Simulation summary

* wurtzite AlN with In on 33.3% of the cation sites, (0001) film at 0% biaxial strain, one quasi-random Al32In16N48 cell, single domain: DFT-r2SCAN (remark: the same calculation in r2SCAN+rVV10 missed its lab check) d33,f along the film normal 3.79 pm/V
* gas-phase reaction IrCp(CO)2 → Ir(CO)2 + Cp: a collision-limit estimate on CCSD(T)//PBE0-D3(BJ) with Lindemann falloff (remark: not checked against measurements; spin-orbit coupling is treated only roughly) log10 of the upper-bound first-order rate constant (s⁻¹) at 300 °C under 100 Pa of N2 -17.1
* aqueous conversion of [Mg(C2O4)(H2O)4] (octahedral, singlet, ligand bound by 2 carboxyl O) to [Mg(C2O4)(H2O)5] (octahedral, singlet, ligand bound by 1 carboxyl O), balanced by liquid water; ligand, in any protonation state: oxalate: ωB97M-V/SMD//B3LYP-D4 with no outer waters (remark: not checked against measurements) standard Gibbs free energy change at 25 °C 33.0 kJ mol⁻¹
* fluorinated rutile SnO2(110) (9.3 F/nm²), reaction Sn(acac)2* + F* + Sn(acac)2(g) → Sn(acac)3* + SnF(acac)(g) at a top Sn atom (originally bonded to 5 O and 1 F), 1.29 nm² cell: RPBE//r2SCAN+rVV10 (remark: not checked against measurements; a state may be metastable; crowded by its periodic images; sensitive to the slab's thickness) ΔE of ligand uptake 0.05 eV
* clean Mo(110) surface, reaction Mo(CO)6 → Mo(CO)5* + CO* at a full inhibitor layer of butanethiol (bound by BuSH → C4H9S* + ½ H2; 5.9 per nm²), less one molecule per cell,, 1.54 nm² cell, gas at 10 Pa: transition-state theory on rev-vdW-DF2//r2SCAN+rVV10 (remark: not checked against measurements; a higher saddle may lie on the way; from a constrained structure, not a true saddle; the inhibitors move aside, over an unknown barrier; with estimated vibrations) log10 kr (reverse reaction, kr in s⁻¹) at 250 °C 11.2, log10 of the forward rate per site in s⁻¹ at 250 °C, ignoring the reverse reaction 4.2
* InAs (F-43m, cubic), Ge substituting for As at an intrinsic stacking fault (ISF) on (111), charge -1, relative to its site in the bulk on the polar fault's lower-energy side: r2SCAN (VASP) (remark: not checked against measurements; uncertain by about 0.005 eV from the potential step across the fault) segregation energy E_seg (negative if favourable) in locally hexagonal stacking, 0.4 Å from the fault centre on the anion-face side 0.031 eV, segregation energy in a hexagonally stacked layer 3.1 Å from the fault centre towards the cation face 0.036 eV, site energy at 4.0 Å from the fault center toward the anion face (cubic stacking) 0.009 eV, site energy at 11.1 Å from the fault center toward the anion face (cubic stacking) 0.000 eV
* amorphous InGaZnO4 (cooled at 270 K/ps), Zn atom (bonded to 4 O; 3.76 Å from the defect) at an O vacancy (charge 0; the missing O was bonded to 1 In and 2 Ga; nearest metals Ga at 1.4 Å, Ga at 1.5 Å, In at 2.3 Å, In at 3.3 Å and In at 3.7 Å): HSE06 on r2SCAN geometries (remark: such values missed their lab check; a learned potential made the glass; includes a lasting rearrangement of the glass) electric quadrupole interaction constant C_Q(⁶⁷Zn) 24.2 MHz
* amorphous In-Ga-Zn-O (In:Ga:Zn = 1:2:1), O atom (bonded to 1 In and 2 Ga; 2.83 Å from the defect) at an O vacancy (charge 0; the missing O was bonded to 2 Ga and 1 Zn; nearest metals Zn at 1.6 Å, Ga at 1.6 Å, Ga at 1.6 Å, Ga at 3.1 Å and Ga at 3.3 Å): HSE06 on r2SCAN geometries (remark: such values missed their lab check; a learned potential made the glass) NQCC C_Q for ¹⁷O 5.57 MHz
* the reaction HCN* → CH* + N* on Co/Si-terminated CoSi(100): optB88-vdW//rev-vdW-DF2 (remark: the same calculation in rev-vdW-DF2 missed its lab check) ETS − EIS, with the adsorbed reactant as initial state 1.33 eV, Ea,app (from the gas-phase reactant) 0.12 eV
* gas-phase reaction PMe2(nPr) → PMe2 + nPr: a collision-limit estimate on ωB97M(2)//PBE0-D3(BJ) (remark: not checked against measurements) upper-bound log10 k(p→∞) at 200 °C, with k in s⁻¹ -14.0, upper-bound log10 k(p→∞) at 300 °C, with k in s⁻¹ -8.0, upper-bound log10 k(p→∞) at 400 °C, with k in s⁻¹ -3.9
* α-quartz SiO2 (P3221), Ge on Si's site, net spin 0 μB at charge 0 and 1 μB at charge -1: DFT-HSE06 (remark: the same atoms are lower as another defect) ΔQ in the one-dimensional configuration coordinate diagram (0/-1) 5.44 amu^½ Å, maximum displacement of any atom between the q = 0 and q = -1 geometries 0.74 angstrom
* gas-phase dissociation AlMe3(py)⁺ → AlMe3⁺ + pyridine, py: pyridine: ωB97M-V//ωB97X-D3(BJ) (remark: not checked against measurements) fragmentation energy at 0 K 2.41 eV
* gas-phase reaction H2O2 → 2 OH: CCSD(T)//PBE0-D3(BJ) (remark: not checked against measurements) reaction enthalpy at 298 K 201.4 kJ mol⁻¹
* dissociative ionization of gaseous CrO2H2 into Cr(O)H2 + O⁺ + 2 e⁻ by electron impact: B2GP-PLYP-D3(BJ)//ωB97X-D3(BJ) (remark: not checked against measurements; the double hybrid and the other functionals disagree; spin-contaminated) thermodynamic threshold energy at 0 K 19.82 eV
* Sr-doped m-Hf0.5Zr0.5O2 (P21/c), 3.12 cat% Sr, with 1.56% compensating O vacancies, clamped to the polar phase's (111) plane at +2% biaxial strain, in its own lowest orientation, one quasi-random Zr16Hf15SrO63 cell: DFT-PBEsol (remark: not checked against measurements) shortest pseudocubic lattice parameter 4.957 angstrom, intermediate pseudo-cubic cell parameter 5.126 angstrom, longest pseudocubic lattice parameter 5.326 angstrom
* gaseous Ni(CO)2(thf), name: dicarbonyl(tetrahydrofuran)nickel: PBE0-D3(BJ)//ωB97X-D3(BJ) (remark: not checked against measurements; the double hybrid and the other functionals disagree) first vertical ionization energy 6.94 eV, adiabatic IE 6.34 eV, adiabatic electron affinity (optimised anion fragmented but still loosely held together) 0.25 eV, vertical photodetachment energy of the anion (loosely associated fragments) 1.08 eV
* HfZrO4 (Cmmm), Sc on Hf's site, with the pure elements as reservoirs: DFT-HSE06 (remark: a lower state may be missing; a hybrid suits this metal reservoir poorly; not checked against measurements) formation energy (EF = Eg/2) 0.77 eV, favored charge state for the Fermi level at the gap center -1 e, formation energy at the VBM for charge state +1 2.48 eV, formation energy at the VBM for charge state -1 3.43 eV
* diamond cubic Si (Fd-3m), Sn on Si's site next to a vacancy of Si, in its lowest form at each charge: DFT-HSE06 (remark: the spin is unsure) formation energy relative to the unstrained crystal at -1.5% hydrostatic volume strain, defect charge 0 -107 meV, formation energy relative to the unstrained crystal at +1.5% hydrostatic volume strain, defect charge 0 93 meV, strain-induced change in formation energy of the defect in charge state 0, most favourable orientation, (001) biaxial strain of -2% -232 meV, strain-induced change in formation energy of the defect in charge state 0, most favourable orientation, (001) biaxial strain of +2% 111 meV, strain-induced shift in formation energy for the lowest-energy defect orientation, uniaxial stress along [110], -1% strain, q = 0 -111 meV, strain-induced shift in formation energy for the lowest-energy defect orientation, uniaxial stress along [110], +1% strain, q = 0 -30 meV
* phosphorus–rubidium neutral-atom pair in isolation, lowest electronic state found, relative to the separate atoms: scalar-relativistic ωB97M-V (remark: not checked against measurements) interatomic potential energy U(r) at r = 0.2 Å 10362.2 eV, interatomic potential energy U(r) at r = 0.25 Å 6383.1 eV, interatomic potential energy U(r) at r = 0.3 Å 4153.7 eV, interatomic potential energy U(r) at r = 0.35 Å 2851.1 eV, interatomic potential energy U(r) at r = 0.4 Å 2050.7 eV, interatomic potential energy U(r) at r = 0.45 Å 1520.8 eV
* gas-phase reaction SiMe3(iPr-amd) → SiMe3 + iPr-amd, iPr-amd: N,N'-diisopropylacetamidinato: a collision-limit estimate on ωB97M-V//PBE0-D3(BJ) (remark: not checked against measurements) upper-bound log10 k(p→∞) at 200 °C, with k in s⁻¹ -22.6, upper-bound log10 k(p→∞) at 300 °C, with k in s⁻¹ -15.0, upper-bound log10 k(p→∞) at 400 °C, with k in s⁻¹ -9.7
* N vacancy in a TaN(001)–a-Al2O3–TaN(001) sandwich containing 4.8 surplus O atoms per nm², in the electrode's outer plane at interface 1, at a site bonded to 5 Ta, 8.0×10¹³ per cm²: DFT-r2SCAN (remark: one site in one model) shortest Ta–Ta interatomic distance across the vacancy 2.87 angstrom
* gas-phase ion-pair formation e⁻ + BH2(OSiMe3) → BH(OSiMe3)⁺ + H⁻ + e⁻: CCSD(T)//ωB97X-D3(BJ) (remark: not checked against measurements) thermodynamic threshold energy at 0 K 9.25 eV
* attack by H2O2, with retention of its O–O bond, that ruptures the Ge–O bond of a GeCl3-OGeH3 cluster representing GeO2 in aqueous medium, 3 further explicit waters, etchant at 1 mol/L, associative path: PBE0-D3(BJ)/SMD//B3LYP-D4 (remark: this method missed its lab check) G(INT3, adduct) − G(separated reactants) at 25 °C 37.9 kJ mol⁻¹, G_rel (TS4, Ge-O formation, 25 °C, zero at separated reactants) 51.8 kJ mol⁻¹, ΔG(INT4) vs. separated reactants (adduct, 25 °C) 44.5 kJ mol⁻¹, ΔG(INT5, adduct) at 25 °C relative to separated reactants 59.3 kJ mol⁻¹, Gibbs energy at 25 °C of the sixth reaction intermediate (adduct) minus that of the separated reactants 39.7 kJ mol⁻¹, Gibbs energy of the seventh transition state relative to the separated reactants (Ge-O breaks, 25 °C) 58.4 kJ/mol
* the aqueous reaction SiF2(SiH3)2 + HOCl → HCl + SiF2(SiH3)(OSiH3), undissociated molecules at 1 mol/L in pure water, no explicit solvent: ωB97M-V/C-PCM//B3LYP-D4 (remark: checked against only a few measurements) G(products) − G(reactants) at 25 °C -470.3 kJ mol⁻¹